| Formula | Case | Functional | Remark | ΔBE(C 1s) vs. C bonded to 3 H and Al in AlMe2(OiPr)(g) [eV] |
|---|---|---|---|---|
| a-SiO₂ with OH coverage of 4.1 nm⁻² | C atom (in C4H10AlO; bonded to 3 H and Al) of reacted AlMe2(OiPr) (split into C4H10AlO (on O) and CH3 (on Si)), 0.69 nm⁻² coverage | HSE06 ΔSCF on r2SCAN+rVV10 geometries | not checked against measurements; one small patch, and a learned potential made the glass; the surface is metastable, as it has a lower form; other products may be lower | 0.07 |